Relaxed structures from a DFT study of interstitial Zn at the P core of the 30° Shockley partial in AlP (F-43m)

They can include metastable forms and reference structures, such as a clean host or a free molecule. Learned potentials proposed many of the starting structures, and made any amorphous part.

The defect in the dipole's cell (Al288P288Zn, charge +2), relaxed in r2SCAN:
577
Lattice="20.7067 -18.9869 0.9243 19.6401 18.9869 -0.847 0 0 15.4947" pbc="T T T"
P 12.074 9.106 -0.365
Al 27.743 9.866 -0.304
P 16.605 5.925 -0.202
P 23.324 5.913 -0.172
Al 18.853 6.705 -0.17
Al 25.555 6.696 -0.226
P 18.815 9.073 -0.182
P 25.52 9.069 -0.229
Al 14.332 9.881 -0.249
Al 21.054 9.854 -0.178
P 14.346 12.25 -0.223
Al 23.277 13.001 -0.175
Al 23.397 3.542 -0.117
P 21.048 12.225 -0.143
Al 16.595 13.033 -0.15
P 16.654 15.403 -0.062
P 23.289 15.377 -0.101
Al 14.725 0.397 0.023
Al 21.289 0.384 0.024
Al 18.9 16.204 -0.042
P 12.55 -0.441 0.088
Al 25.95 -2.757 0.215
Al 12.569 -2.826 0.268
P 28.295 -6.701 0.37
P 30.56 -3.47 0.36
Al 10.353 -6.07 0.46
Al 30.541 -5.86 0.457
P 10.384 -3.717 0.463
P 8.099 -6.756 0.572
Al 5.857 -2.832 0.667
Al 32.829 -2.718 0.793
P 5.906 -0.435 0.784
Al 3.741 0.414 0.914
P 39.805 -0.408 1.027
Al 37.581 0.395 1.09
P 33.003 -0.364 1.178
P 4.065 2.772 1.163
Al 6.29 3.595 1.244
Zn 8.846 1.842 1.294
P 6.419 5.94 1.338
Al 33.313 3.616 1.417
P 9.267 -0.552 1.501
P 33.352 5.98 1.457
Al 8.674 6.715 1.512
P 11.051 2.741 1.63
P 31.087 2.922 1.571
P 13.218 5.933 1.648
Al 28.886 6.757 1.599
P 28.87 9.121 1.616
Al 10.946 9.913 1.554
Al 13.385 3.586 1.711
P 26.675 5.926 1.705
Al 15.485 6.717 1.725
P 15.449 9.083 1.701
Al 24.404 9.848 1.717
P 24.392 12.223 1.748
P 29.004 -0.418 1.848
P 17.803 2.758 1.82
P 24.514 2.756 1.824
Al 20.045 3.545 1.833
Al 26.737 3.55 1.759
P 19.969 5.914 1.775
Al 22.207 6.698 1.764
P 22.171 9.069 1.755
Al 17.699 9.866 1.754
P 17.705 12.237 1.789
Al 19.944 13.022 1.805
Al 24.652 0.387 1.933
P 19.991 15.397 1.888
Al 22.222 16.192 1.866
P 15.727 -0.403 2.019
P 22.426 -0.409 1.964
Al 11.439 0.35 1.968
Al 17.957 0.392 1.975
P 18.092 -16.217 2.131
Al 20.318 -15.415 2.093
P 20.331 -3.562 2.1
Al 15.863 -2.776 2.129
Al 22.567 -2.775 2.104
P 20.39 -13.045 2.17
Al 15.937 -12.238 2.227
Al 22.622 -12.249 2.179
P 22.655 -9.881 2.204
Al 18.174 -9.087 2.206
Al 24.896 -9.091 2.246
P 18.154 -6.717 2.187
P 24.894 -6.723 2.215
Al 20.389 -5.931 2.17
P 13.638 -3.572 2.225
P 27.096 -3.557 2.19
Al 29.336 -2.729 2.228
Al 31.062 0.647 2.171
P 15.943 -9.869 2.251
Al 13.681 -5.951 2.268
Al 27.137 -5.923 2.283
Al 9.195 -2.94 2.333
P 29.409 -9.898 2.384
Al 11.468 -9.111 2.378
P 11.455 -6.74 2.41
P 31.668 -6.691 2.425
Al 6.976 -5.995 2.52
Al 33.929 -5.93 2.629
P 6.973 -3.609 2.572
P 33.979 -3.561 2.714
Al 7.058 0.304 2.687
Al 36.246 -2.779 2.806
P 2.741 -0.414 2.87
Al 0.522 0.4 2.925
P 36.463 -0.412 3.004
Al 34.24 0.367 3.102
P 7.512 2.681 3.158
P 34.392 2.759 3.32
Al 32.239 6.745 3.413
Al 30.034 3.679 3.543
P 9.816 5.875 3.47
P 29.994 6.031 3.53
P 12.066 9.084 3.512
Al 9.866 3.51 3.565
Al 12.078 6.707 3.574
Al 25.558 6.707 3.645
P 25.526 9.08 3.644
Al 14.322 9.876 3.63
Al 27.751 9.877 3.566
P 14.412 2.75 3.7
P 27.856 2.758 3.687
Al 16.678 3.548 3.741
P 16.598 5.914 3.676
P 23.328 5.916 3.699
Al 18.848 6.701 3.706
P 18.816 9.071 3.692
Al 21.056 9.855 3.697
P 14.335 12.248 3.653
P 21.058 12.23 3.731
Al 16.585 13.03 3.728
Al 23.29 13.011 3.704
Al 27.965 0.371 3.82
P 21.167 2.754 3.777
Al 23.395 3.545 3.753
P 16.637 15.402 3.819
P 23.334 15.392 3.777
Al 18.88 16.201 3.837
P 19.09 -0.407 3.905
P 25.741 -0.407 3.9
Al 14.558 0.384 3.925
Al 21.311 0.386 3.889
P 21.429 -16.213 4.026
Al 23.661 -15.405 4.038
Al 19.211 -2.775 4.029
P 12.284 -0.415 4.048
Al 16.971 -15.423 4.081
P 17.039 -13.046 4.15
P 23.747 -13.04 4.119
Al 19.268 -12.252 4.114
P 19.29 -9.879 4.141
Al 21.525 -9.089 4.138
P 21.514 -6.72 4.116
Al 17.038 -5.937 4.126
Al 23.755 -5.934 4.14
P 16.983 -3.567 4.061
P 23.701 -3.566 4.062
Al 12.502 -2.79 4.147
Al 25.941 -2.765 4.096
Al 25.984 -12.24 4.19
P 26.035 -9.873 4.198
Al 14.828 -9.096 4.199
P 14.809 -6.726 4.188
P 28.299 -6.694 4.244
P 30.573 -3.458 4.229
P 12.602 -9.882 4.284
Al 28.283 -9.074 4.299
Al 10.305 -5.93 4.332
Al 30.545 -5.853 4.33
P 10.258 -3.502 4.348
P 8.092 -6.736 4.445
Al 5.927 -2.838 4.573
Al 32.864 -2.745 4.656
P 6.18 -0.456 4.711
Al 3.914 0.387 4.785
Al 31.125 0.646 4.764
P 39.743 -0.409 4.911
Al 37.525 0.398 4.979
P 4.115 2.758 5.028
P 33.194 -0.426 5.072
Al 6.341 3.576 5.172
P 6.432 5.93 5.193
Al 33.337 3.621 5.283
P 33.36 5.984 5.333
Al 8.687 6.708 5.384
Al 10.945 9.912 5.427
P 10.999 2.68 5.531
P 31.13 2.902 5.458
P 13.209 5.905 5.528
Al 28.88 6.763 5.48
P 28.867 9.124 5.49
Al 13.266 3.536 5.612
Al 26.727 3.553 5.61
P 19.97 5.912 5.647
P 26.671 5.927 5.575
Al 15.468 6.704 5.599
Al 22.208 6.695 5.637
P 15.446 9.073 5.573
P 22.169 9.065 5.629
Al 24.402 9.841 5.592
Al 17.695 9.861 5.626
P 24.388 12.212 5.628
P 17.806 2.757 5.692
P 24.506 2.756 5.694
Al 20.047 3.544 5.705
P 17.706 12.232 5.658
Al 19.944 13.022 5.675
Al 22.225 16.198 5.731
P 15.743 -0.409 5.832
P 22.405 -0.413 5.847
P 29.184 -0.354 5.753
Al 17.966 0.391 5.817
Al 24.622 0.387 5.817
P 19.995 15.397 5.753
P 18.077 -16.215 6.005
Al 20.306 -15.413 5.97
P 20.386 -13.042 6.044
Al 20.388 -5.933 6.048
P 20.327 -3.564 5.981
Al 15.859 -2.78 5.985
Al 22.563 -2.777 5.982
Al 15.943 -12.235 6.102
Al 22.618 -12.243 6.057
P 15.945 -9.866 6.13
P 22.656 -9.875 6.078
Al 18.175 -9.086 6.083
Al 24.898 -9.083 6.125
P 18.153 -6.716 6.067
P 24.901 -6.713 6.091
Al 13.683 -5.958 6.124
P 13.638 -3.583 6.059
P 27.12 -3.536 6.061
Al 29.365 -2.693 6.1
Al 11.234 0.36 6.07
Al 11.468 -9.119 6.219
P 11.458 -6.752 6.214
Al 27.147 -5.908 6.157
P 29.411 -9.902 6.254
P 31.665 -6.692 6.298
Al 6.973 -6.01 6.41
Al 9.188 -2.904 6.413
Al 33.924 -5.93 6.512
P 6.973 -3.645 6.492
P 33.968 -3.56 6.611
Al 36.232 -2.772 6.691
P 2.755 -0.407 6.686
Al 7.12 0.414 6.748
Al 0.534 0.402 6.758
P 36.425 -0.403 6.917
Al 34.203 0.417 7.038
P 9.205 -0.591 7.085
P 7.515 2.748 7.061
P 34.396 2.789 7.207
P 9.817 5.878 7.343
Al 32.233 6.753 7.285
Al 9.811 3.499 7.383
Al 30.009 3.634 7.393
P 29.999 5.998 7.394
Al 12.07 6.71 7.44
P 12.068 9.089 7.384
Al 27.742 9.858 7.443
P 16.605 5.923 7.547
Al 25.554 6.693 7.521
P 25.519 9.064 7.519
Al 14.324 9.872 7.501
P 14.343 12.243 7.525
Al 27.987 0.417 7.637
P 14.439 2.756 7.562
P 27.825 2.781 7.55
Al 23.396 3.541 7.63
Al 16.682 3.559 7.611
P 23.323 5.91 7.575
Al 18.851 6.705 7.578
P 18.816 9.073 7.565
Al 21.054 9.855 7.57
P 21.05 12.227 7.605
Al 16.592 13.03 7.598
Al 23.28 13.006 7.576
P 25.768 -0.398 7.747
P 21.164 2.751 7.653
P 16.652 15.401 7.686
P 23.3 15.381 7.65
Al 18.897 16.203 7.708
P 19.057 -0.404 7.785
Al 14.704 0.401 7.777
Al 21.288 0.383 7.77
P 21.437 -16.213 7.889
Al 23.675 -15.411 7.902
P 16.964 -3.56 7.936
P 23.709 -3.563 7.935
Al 19.196 -2.772 7.903
P 12.539 -0.45 7.864
Al 16.979 -15.416 7.963
P 17.043 -13.041 8.027
P 23.754 -13.044 7.984
Al 19.271 -12.25 7.991
P 19.294 -9.878 8.016
Al 21.529 -9.089 8.014
P 21.519 -6.72 7.99
Al 17.026 -5.933 8.001
Al 23.759 -5.931 8.014
Al 12.559 -2.83 8.017
Al 25.95 -2.758 7.962
Al 25.997 -12.257 8.061
P 26.037 -9.886 8.068
Al 14.817 -9.09 8.074
P 14.793 -6.717 8.065
P 28.295 -6.7 8.117
P 30.56 -3.469 8.107
P 12.583 -9.862 8.158
Al 28.284 -9.081 8.17
Al 10.359 -6.091 8.197
Al 30.541 -5.86 8.205
P 10.398 -3.76 8.198
P 8.102 -6.769 8.321
Al 5.871 -2.811 8.434
Al 32.828 -2.718 8.54
P 5.921 -0.422 8.572
Al 3.763 0.424 8.675
P 39.8 -0.408 8.776
Al 37.578 0.396 8.838
P 33.002 -0.364 8.925
P 4.089 2.779 8.914
Al 6.352 3.558 8.985
P 6.425 5.922 9.082
Al 33.312 3.617 9.166
P 33.35 5.982 9.206
Al 8.681 6.703 9.246
P 11.042 2.715 9.348
P 31.087 2.923 9.319
Al 28.886 6.753 9.346
Al 10.944 9.911 9.298
P 9.259 -0.599 9.36
P 13.222 5.923 9.392
P 15.451 9.081 9.448
P 28.87 9.115 9.364
Al 26.736 3.549 9.506
Al 13.285 3.557 9.461
P 19.97 5.913 9.521
P 26.675 5.923 9.452
Al 15.475 6.713 9.47
Al 22.207 6.697 9.511
P 22.171 9.068 9.502
Al 24.404 9.847 9.463
Al 17.698 9.865 9.5
P 17.706 12.236 9.536
P 24.394 12.22 9.495
P 29.004 -0.418 9.596
P 17.805 2.758 9.565
P 24.513 2.755 9.571
Al 20.044 3.545 9.579
Al 19.944 13.023 9.551
P 19.993 15.397 9.635
Al 22.224 16.195 9.611
P 22.426 -0.41 9.71
Al 11.365 0.382 9.712
Al 17.955 0.393 9.721
Al 24.651 0.386 9.68
Al 20.322 -15.416 9.843
P 20.33 -3.562 9.847
P 15.729 -0.402 9.763
P 18.094 -16.216 9.879
P 20.392 -13.045 9.918
Al 22.628 -12.254 9.929
P 18.153 -6.716 9.935
Al 20.388 -5.931 9.918
P 27.095 -3.556 9.937
Al 15.86 -2.774 9.875
Al 22.566 -2.775 9.852
Al 31.061 0.647 9.918
Al 15.936 -12.237 9.975
P 15.942 -9.868 9.999
P 22.657 -9.884 9.953
Al 18.173 -9.087 9.954
Al 24.899 -9.098 9.998
P 24.895 -6.728 9.965
Al 13.68 -5.952 10.015
Al 27.136 -5.922 10.03
P 13.64 -3.576 9.972
Al 9.222 -2.911 10.046
Al 29.335 -2.729 9.974
P 29.41 -9.903 10.128
Al 11.47 -9.119 10.125
P 11.459 -6.753 10.154
P 31.667 -6.692 10.171
Al 6.979 -5.994 10.265
P 6.998 -3.623 10.315
Al 33.927 -5.931 10.375
Al 7.247 0.379 10.363
P 33.978 -3.561 10.461
Al 36.244 -2.779 10.553
P 2.734 -0.413 10.614
Al 0.521 0.401 10.673
P 36.46 -0.412 10.751
Al 34.238 0.368 10.849
P 7.563 2.701 10.897
P 34.391 2.759 11.067
Al 9.837 3.484 11.203
P 9.827 5.868 11.206
Al 32.238 6.748 11.163
Al 30.033 3.679 11.291
P 29.993 6.031 11.279
Al 12.076 6.709 11.303
P 12.069 9.088 11.256
Al 27.751 9.874 11.312
P 14.423 2.754 11.429
P 27.856 2.758 11.434
P 16.602 5.916 11.419
P 23.328 5.916 11.447
Al 25.558 6.705 11.392
P 18.818 9.073 11.438
P 25.526 9.078 11.391
Al 14.323 9.877 11.373
Al 21.058 9.858 11.443
P 14.336 12.25 11.4
Al 23.295 13.017 11.445
P 21.167 2.754 11.524
Al 16.677 3.548 11.483
Al 23.395 3.545 11.5
Al 18.849 6.703 11.452
P 21.062 12.233 11.477
Al 16.586 13.031 11.474
P 23.347 15.399 11.518
P 25.741 -0.407 11.647
Al 21.312 0.387 11.636
Al 27.965 0.371 11.567
P 16.636 15.402 11.566
Al 18.88 16.201 11.582
P 19.092 -0.407 11.651
Al 14.561 0.393 11.665
P 21.436 -16.213 11.776
Al 16.97 -15.422 11.827
Al 23.674 -15.412 11.779
P 16.983 -3.566 11.808
P 23.701 -3.567 11.81
Al 19.21 -2.775 11.776
Al 25.941 -2.765 11.843
P 12.297 -0.414 11.767
P 17.039 -13.045 11.897
P 23.754 -13.046 11.87
Al 19.268 -12.252 11.861
Al 25.999 -12.262 11.934
P 19.29 -9.879 11.888
P 26.04 -9.889 11.949
Al 14.827 -9.095 11.948
Al 21.525 -9.09 11.884
P 14.808 -6.725 11.938
P 21.514 -6.72 11.863
Al 17.036 -5.937 11.874
Al 23.755 -5.935 11.887
Al 12.502 -2.786 11.89
P 12.6 -9.879 12.037
Al 28.283 -9.074 12.038
P 28.298 -6.694 11.989
P 30.572 -3.458 11.976
Al 10.309 -5.939 12.072
Al 30.544 -5.853 12.075
P 10.268 -3.526 12.073
P 8.095 -6.742 12.19
Al 5.942 -2.815 12.288
Al 32.863 -2.745 12.403
P 6.201 -0.427 12.364
Al 3.933 0.382 12.509
Al 31.125 0.646 12.511
P 39.739 -0.409 12.657
Al 37.522 0.398 12.726
P 33.193 -0.426 12.819
P 4.123 2.75 12.789
Al 6.361 3.538 12.775
Al 33.336 3.622 13.031
P 6.442 5.896 12.958
P 33.36 5.985 13.082
Al 8.686 6.719 13.089
P 11.021 2.685 13.216
P 31.129 2.902 13.205
Al 28.88 6.766 13.229
P 28.867 9.127 13.24
Al 10.947 9.916 13.166
Al 13.285 3.544 13.329
P 13.215 5.912 13.265
P 26.671 5.929 13.323
Al 15.475 6.708 13.34
P 15.449 9.077 13.318
Al 24.402 9.842 13.337
P 17.81 2.758 13.436
P 24.506 2.757 13.442
Al 26.727 3.554 13.358
P 19.971 5.913 13.394
Al 22.208 6.696 13.384
P 22.17 9.066 13.376
Al 17.698 9.863 13.371
P 17.707 12.234 13.405
P 24.387 12.214 13.372
Al 19.946 13.022 13.419
P 29.183 -0.354 13.501
Al 20.05 3.545 13.452
P 19.996 15.397 13.497
Al 22.226 16.196 13.465
P 15.751 -0.408 13.572
P 22.405 -0.411 13.594
Al 17.972 0.392 13.563
Al 24.622 0.387 13.565
Al 20.306 -15.413 13.714
P 20.327 -3.563 13.728
Al 15.862 -2.779 13.732
Al 22.563 -2.776 13.729
P 18.076 -16.215 13.752
P 20.386 -13.042 13.791
Al 15.943 -12.234 13.849
Al 22.619 -12.243 13.799
P 22.657 -9.875 13.824
Al 18.175 -9.085 13.83
P 18.153 -6.716 13.814
P 24.902 -6.715 13.837
Al 20.387 -5.932 13.795
P 13.639 -3.58 13.806
P 27.12 -3.536 13.808
Al 29.365 -2.693 13.848
Al 11.266 0.37 13.763
P 15.944 -9.865 13.878
Al 24.899 -9.086 13.869
Al 13.683 -5.955 13.874
Al 27.147 -5.909 13.903
P 29.41 -9.894 13.996
Al 11.466 -9.11 13.973
P 11.453 -6.738 13.972
P 31.665 -6.689 14.045
Al 6.971 -6.01 14.147
Al 9.194 -2.94 14.118
P 6.969 -3.64 14.221
Al 33.925 -5.928 14.258
P 33.968 -3.559 14.358
Al 36.233 -2.772 14.438
P 2.757 -0.407 14.414
Al 7.099 0.365 14.414
Al 0.535 0.401 14.498
P 9.216 -0.605 14.73
P 36.425 -0.403 14.664
Al 34.203 0.417 14.786
P 7.559 2.729 14.867
P 34.396 2.788 14.953
Al 9.892 3.626 15
Al 32.233 6.756 15.033
Al 30.01 3.635 15.14
P 9.826 5.954 15.082
P 29.999 6 15.143
Al 12.099 6.736 15.173
P 14.446 2.753 15.293
P 27.825 2.782 15.298
Al 27.988 0.417 15.384
P 21.165 2.752 15.402
Al 16.695 3.562 15.355
P 19.058 -0.403 15.534
P 25.768 -0.398 15.495
P 21.433 -16.214 15.635
Al 23.667 -15.407 15.637
Al 16.978 -15.416 15.709
P 23.751 -13.043 15.731
Al 19.27 -12.249 15.737
P 21.519 -6.718 15.736
Al 17.027 -5.933 15.749
P 16.966 -3.559 15.684
P 23.709 -3.561 15.681
Al 19.198 -2.772 15.651
P 17.043 -13.041 15.773
Al 25.993 -12.258 15.797
P 19.294 -9.878 15.762
P 26.037 -9.888 15.814
Al 14.818 -9.089 15.822
Al 21.528 -9.088 15.759
P 14.793 -6.716 15.813
Al 23.759 -5.929 15.759
P 12.583 -9.858 15.908
Al 28.282 -9.081 15.914
